Relaxed structures from a DFT study of these cases:
- MoF6 adsorbed on a full inhibitor layer of (dimethylamino)trimethylsilane (bound by SiMe3(NMe2) → SiC5H14N* + ½ H2; 2.0 per nm²) on bare Mo(110)
- the reaction MoF6 → MoF4* + F* + F* at a full inhibitor layer of (dimethylamino)trimethylsilane (bound by SiMe3(NMe2) → SiC5H14N* + ½ H2; 2.0 per nm²) on bare Mo(110)
- MoF6 adsorbed on a full inhibitor layer of (dimethylamino)trimethylsilane (bound by SiMe3(NMe2) → SiC5H14N* + ½ H2; 2.0 per nm²), less one molecule per cell, on bare Mo(110)
- the reaction MoF6 → MoF4* + F* + F* at a full inhibitor layer of (dimethylamino)trimethylsilane (bound by SiMe3(NMe2) → SiC5H14N* + ½ H2; 2.0 per nm²), less one molecule per cell, on bare Mo(110)

They can include metastable forms and reference structures, such as a clean host or a free molecule. Learned potentials proposed many of the starting structures, and made any amorphous part.

A slab (C10F6H28Mo89N2Si2, net moment 2 μB), relaxed in r2SCAN+rVV10 with the first 44 atoms held:
137
Lattice="12.9631 0 0 -6.1003 11.8623 0 0 0 25" pbc="T T F"
Mo 6.482 0 6
Mo 9.15 0.539 6
Mo 11.819 1.078 6
Mo 1.525 1.618 6
Mo 4.194 2.157 6
Mo 6.863 2.696 6
Mo 9.532 3.235 6
Mo -0.762 3.774 6
Mo 1.906 4.314 6
Mo 4.575 4.853 6
Mo 7.244 5.392 6
Mo -3.05 5.931 6
Mo -0.381 6.47 6
Mo 2.288 7.01 6
Mo 4.957 7.549 6
Mo 7.625 8.088 6
Mo -2.669 8.627 6
Mo 0 9.166 6
Mo 2.669 9.706 6
Mo 5.338 10.245 6
Mo -4.957 10.784 6
Mo -2.288 11.323 6
Mo 0 0 8.223
Mo 2.669 0.539 8.223
Mo 5.338 1.078 8.223
Mo 8.007 1.618 8.223
Mo 10.676 2.157 8.223
Mo 0.381 2.696 8.223
Mo 3.05 3.235 8.223
Mo 5.719 3.774 8.223
Mo 8.388 4.314 8.223
Mo -1.906 4.853 8.223
Mo 0.763 5.392 8.223
Mo 3.431 5.931 8.223
Mo 6.1 6.47 8.223
Mo 8.769 7.01 8.223
Mo -1.525 7.549 8.223
Mo 1.144 8.088 8.223
Mo 3.813 8.627 8.223
Mo 6.482 9.166 8.223
Mo -3.813 9.706 8.223
Mo -1.144 10.245 8.223
Mo 1.525 10.784 8.223
Mo 4.194 11.323 8.223
Mo -0.755 3.76 10.438
Mo 2.292 7.01 10.447
Mo 4.962 7.556 10.45
Mo 7.613 8.101 10.429
Mo -2.289 11.318 10.446
Mo 9.127 0.526 10.455
Mo 11.812 1.082 10.454
Mo 1.529 1.622 10.465
Mo 4.196 2.133 10.456
Mo 6.876 2.711 10.465
Mo 9.537 3.232 10.46
Mo 1.901 4.315 10.462
Mo 4.578 4.853 10.454
Mo 7.254 5.401 10.468
Mo 9.898 5.92 10.465
Mo -0.374 6.485 10.473
Mo -2.661 8.631 10.475
Mo 0.011 9.174 10.478
Mo 2.656 9.694 10.476
Mo 5.331 10.248 10.451
Mo -4.942 10.8 10.469
Mo 0.365 11.851 10.473
Mo -0.01 0.023 12.575
Mo 5.295 1.101 12.571
Mo 8.008 1.622 12.561
Mo 10.668 2.166 12.58
Mo 0.374 2.679 12.633
Mo 3.039 3.298 12.571
Mo 5.702 3.795 12.589
Mo -1.949 4.836 12.573
Mo 0.818 5.384 12.578
Mo 3.505 5.973 12.572
Mo 6.132 6.486 12.582
Mo 8.809 6.979 12.626
Mo -1.523 7.556 12.591
Mo 3.846 8.621 12.577
Mo 6.502 9.159 12.575
Mo -3.828 9.716 12.571
Mo 4.205 11.322 12.577
Mo 2.624 0.559 12.717
Mo 1.155 8.027 12.71
Mo -1.16 10.222 12.667
Mo 1.544 10.811 12.678
Mo 8.318 4.269 12.767
C -2.624 6.409 14.325
C 1.498 3.49 14.416
H 2.616 3.733 14.518
H -2.002 5.454 14.507
H -1.974 7.156 14.841
F 1.153 8.102 14.79
F -1.045 10.123 14.758
F 1.433 10.759 14.825
H 1.07 4.393 14.902
H 4.769 0.526 14.99
N 2.658 0.806 15.08
N 8.354 4.358 15.148
H 12.371 0.614 15.249
H 4.246 2.216 15.237
H 8.743 2.283 15.334
H 6.321 4.974 15.33
H 6.915 7.291 15.306
H 6.596 3.222 15.417
H 10.188 3.302 15.357
H -3.012 10.624 15.435
H -4.747 11.022 15.423
C 4.038 1.177 15.495
Si 9.06 5.974 15.643
Si 1.46 2.066 15.65
C 9.153 3.231 15.697
C 6.989 4.201 15.713
C -3.759 11.363 15.729
C -0.188 1.274 16.022
C 7.725 7.215 16.034
H 8.196 8.203 16.082
Mo 0.445 9.57 16.104
H -0.921 2.073 16.164
H 4.19 1.021 16.568
F -0.835 8.28 16.597
H 9.126 3.225 16.793
H 7.008 4.247 16.81
H -3.723 11.456 16.823
H -0.126 0.712 16.959
H 7.3 7 17.019
H -2.087 5.082 17.124
H 2.989 3.319 17.199
C -2.951 5.74 17.234
F 1.888 9.259 17.248
F -0.124 11.015 17.215
C 2.074 2.731 17.291
H -2.57 6.718 17.543
H 1.306 3.387 17.711
H 2.253 1.936 18.02
H 9.385 5.353 18.041

A slab (C10F6H28Mo89N2Si2, net moment 0.9 μB), relaxed in r2SCAN+rVV10 with the first 44 atoms held:
137
Lattice="12.9631 0 0 -6.1003 11.8623 0 0 0 25" pbc="T T F"
Mo 6.482 0 6
Mo 9.15 0.539 6
Mo 11.819 1.078 6
Mo 1.525 1.618 6
Mo 4.194 2.157 6
Mo 6.863 2.696 6
Mo 9.532 3.235 6
Mo -0.762 3.774 6
Mo 1.906 4.314 6
Mo 4.575 4.853 6
Mo 7.244 5.392 6
Mo -3.05 5.931 6
Mo -0.381 6.47 6
Mo 2.288 7.01 6
Mo 4.957 7.549 6
Mo 7.625 8.088 6
Mo -2.669 8.627 6
Mo 0 9.166 6
Mo 2.669 9.706 6
Mo 5.338 10.245 6
Mo -4.957 10.784 6
Mo -2.288 11.323 6
Mo 0 0 8.223
Mo 2.669 0.539 8.223
Mo 5.338 1.078 8.223
Mo 8.007 1.618 8.223
Mo 10.676 2.157 8.223
Mo 0.381 2.696 8.223
Mo 3.05 3.235 8.223
Mo 5.719 3.774 8.223
Mo 8.388 4.314 8.223
Mo -1.906 4.853 8.223
Mo 0.763 5.392 8.223
Mo 3.431 5.931 8.223
Mo 6.1 6.47 8.223
Mo 8.769 7.01 8.223
Mo -1.525 7.549 8.223
Mo 1.144 8.088 8.223
Mo 3.813 8.627 8.223
Mo 6.482 9.166 8.223
Mo -3.813 9.706 8.223
Mo -1.144 10.245 8.223
Mo 1.525 10.784 8.223
Mo 4.194 11.323 8.223
Mo 6.451 0.038 10.446
Mo -0.752 3.761 10.436
Mo 4.575 4.853 10.446
Mo 4.972 7.543 10.437
Mo 7.61 8.103 10.432
Mo -2.286 11.311 10.449
Mo 9.145 0.534 10.465
Mo 11.805 1.067 10.46
Mo 1.53 1.616 10.461
Mo 4.184 2.153 10.457
Mo 6.879 2.719 10.482
Mo 9.545 3.234 10.459
Mo 1.899 4.32 10.461
Mo 7.253 5.401 10.477
Mo 9.904 5.92 10.466
Mo -0.371 6.484 10.476
Mo 2.294 7.026 10.469
Mo -2.677 8.615 10.45
Mo 0.006 9.178 10.479
Mo 2.681 9.702 10.473
Mo 5.322 10.238 10.466
Mo -4.946 10.802 10.467
Mo 12.944 0.029 12.578
Mo 5.291 1.068 12.584
Mo 8.075 1.706 12.58
Mo 10.651 2.187 12.577
Mo 0.378 2.685 12.617
Mo 3.014 3.297 12.582
Mo 5.734 3.79 12.608
Mo -1.935 4.853 12.577
Mo 0.808 5.405 12.605
Mo 3.482 5.924 12.561
Mo 6.14 6.442 12.561
Mo 8.817 6.986 12.617
Mo -1.497 7.597 12.629
Mo 3.893 8.568 12.633
Mo 6.543 9.156 12.554
Mo -3.794 9.719 12.578
Mo -1.195 10.185 12.578
Mo 1.577 10.782 12.637
Mo 2.661 0.559 12.711
Mo 4.19 11.313 12.739
Mo 8.372 4.347 12.793
Mo 1.135 8.029 12.764
F -0.192 11.301 14.034
F 6.414 2.066 14.096
C -2.597 6.433 14.322
C 1.458 3.392 14.45
H -1.978 5.482 14.516
H 2.577 3.567 14.587
F 4.003 8.503 14.749
Mo 2.601 9.953 14.746
H -1.922 7.208 14.779
H 1.052 4.294 14.949
F 1.297 8.371 14.897
F 4.136 11.291 14.908
H 12.494 0.148 14.961
N 2.632 0.752 15.136
N 8.358 4.458 15.213
H 4.155 2.231 15.328
H 6.96 7.405 15.317
H -4.613 10.831 15.336
H 4.728 0.559 15.42
H 8.716 2.377 15.438
H 10.177 3.377 15.418
H 6.336 5.109 15.395
H -2.856 10.622 15.466
Si 1.295 1.901 15.589
Si 9.092 6.068 15.646
C -0.292 0.927 15.716
C 3.921 1.233 15.701
H 11.8 1.585 15.675
H 6.604 3.388 15.72
C -3.697 11.273 15.729
C 9.145 3.326 15.771
C 7.014 4.387 15.852
C 7.794 7.359 16.02
H 8.281 8.338 15.989
F 1.611 11.022 15.965
H 12.649 0.41 16.682
H 3.872 1.261 16.796
H -3.758 11.33 16.825
H 9.133 3.342 16.868
H 7.087 4.588 16.93
H 7.402 7.207 17.03
H -2.063 5.203 17.16
C 1.597 2.521 17.338
C -2.928 5.861 17.255
H 2.454 3.192 17.411
H -2.559 6.844 17.563
H 0.713 3.083 17.655
H 1.733 1.707 18.056
H 9.405 5.484 18.065

A slab (C10F6H28Mo89N2Si2), relaxed in r2SCAN+rVV10 with the first 44 atoms held:
137
Lattice="12.9631 0 0 -6.1003 11.8623 0 0 0 25" pbc="T T F"
Mo 6.482 0 6
Mo 9.15 0.539 6
Mo 11.819 1.078 6
Mo 1.525 1.618 6
Mo 4.194 2.157 6
Mo 6.863 2.696 6
Mo 9.532 3.235 6
Mo -0.762 3.774 6
Mo 1.906 4.314 6
Mo 4.575 4.853 6
Mo 7.244 5.392 6
Mo -3.05 5.931 6
Mo -0.381 6.47 6
Mo 2.288 7.01 6
Mo 4.957 7.549 6
Mo 7.625 8.088 6
Mo -2.669 8.627 6
Mo 0 9.166 6
Mo 2.669 9.706 6
Mo 5.338 10.245 6
Mo -4.957 10.784 6
Mo -2.288 11.323 6
Mo 0 0 8.223
Mo 2.669 0.539 8.223
Mo 5.338 1.078 8.223
Mo 8.007 1.618 8.223
Mo 10.676 2.157 8.223
Mo 0.381 2.696 8.223
Mo 3.05 3.235 8.223
Mo 5.719 3.774 8.223
Mo 8.388 4.314 8.223
Mo -1.906 4.853 8.223
Mo 0.763 5.392 8.223
Mo 3.431 5.931 8.223
Mo 6.1 6.47 8.223
Mo 8.769 7.01 8.223
Mo -1.525 7.549 8.223
Mo 1.144 8.088 8.223
Mo 3.813 8.627 8.223
Mo 6.482 9.166 8.223
Mo -3.813 9.706 8.223
Mo -1.144 10.245 8.223
Mo 1.525 10.784 8.223
Mo 4.194 11.323 8.223
Mo -0.757 3.766 10.433
Mo 4.99 7.51 10.412
Mo 7.61 8.103 10.421
Mo 2.665 9.706 10.449
Mo 9.138 0.525 10.451
Mo 11.802 1.07 10.453
Mo 1.53 1.62 10.471
Mo 4.197 2.136 10.458
Mo 6.862 2.708 10.466
Mo 9.536 3.226 10.457
Mo 1.899 4.321 10.455
Mo 4.564 4.845 10.47
Mo 7.256 5.386 10.499
Mo 9.898 5.927 10.468
Mo -0.379 6.486 10.474
Mo 2.276 7.014 10.453
Mo -2.669 8.623 10.467
Mo 0.008 9.168 10.482
Mo 5.333 10.242 10.452
Mo -4.944 10.801 10.468
Mo -2.281 11.322 10.486
Mo 0.367 11.86 10.461
Mo -0.004 0.017 12.582
Mo 5.385 1.126 12.618
Mo 8.017 1.649 12.561
Mo 10.663 2.166 12.568
Mo 0.33 2.69 12.61
Mo 2.972 3.241 12.577
Mo 5.632 3.713 12.63
Mo -1.952 4.858 12.559
Mo 0.839 5.394 12.601
Mo 3.452 5.944 12.609
Mo 6.164 6.522 12.587
Mo 8.804 6.979 12.62
Mo -1.496 7.609 12.637
Mo 3.824 8.624 12.556
Mo 6.508 9.137 12.563
Mo -3.818 9.702 12.582
Mo -1.228 10.219 12.643
Mo 1.536 10.814 12.592
Mo 2.589 0.588 12.736
Mo 1.136 8.035 12.736
Mo 4.216 11.33 12.715
Mo 8.348 4.242 12.754
F 5.051 5.528 14.123
F -0.981 11.556 14.231
C -2.642 6.42 14.318
C 1.369 3.521 14.404
H -2.003 5.478 14.496
H 2.486 3.665 14.563
Mo 2.974 9.471 14.698
F 1.511 10.842 14.712
H -1.983 7.194 14.793
H 0.972 4.451 14.868
F 1.43 8.196 14.909
F 4.14 11.103 14.906
H 12.513 0.168 14.992
N 8.471 4.314 15.177
N 2.584 0.991 15.256
H 9.069 2.286 15.306
H 10.407 3.442 15.297
H 6.784 7.106 15.33
H 3.974 2.602 15.46
H 6.816 3.041 15.493
H 6.419 4.77 15.521
H -4.536 11.001 15.47
H 11.685 1.581 15.613
Si 1.166 2.065 15.598
Si 9.049 5.979 15.633
C -0.363 0.994 15.71
H 4.664 0.994 15.676
C 9.396 3.266 15.672
H -2.778 10.927 15.686
C 7.159 4.031 15.811
F 4.116 8.435 15.789
C 3.791 1.609 15.874
C -3.673 11.519 15.887
C 7.638 7.139 16.008
H 8.022 8.164 15.974
H 12.587 0.528 16.703
H 9.412 3.242 16.769
H 7.253 4.029 16.907
H 3.662 1.692 16.959
H 7.275 6.951 17.024
H -3.794 11.606 16.977
H -2.04 5.272 17.157
C -2.965 5.845 17.249
C 1.31 2.795 17.325
H 2.11 3.532 17.416
H 0.369 3.304 17.553
H -2.694 6.854 17.573
H 9.397 5.4 18.047
H 1.453 2.03 18.093
